Computed values

DFT-PBEsol run on Pd4NbMo (Pmmm, #47) finished: density of states within about 0.2 eV of the Fermi level = 0.636 states/eV per atom, shear modulus (Hill average) = 101.2 GPa, Young's modulus (Hill average) = 265.6 GPa, Drude plasma energy (mean over directions) = 5.554 eV, resistivity times mean free path, ρλ (mean over directions) = 8.697 10⁻¹⁶ Ω m², Poisson's ratio (Hill average) = 0.313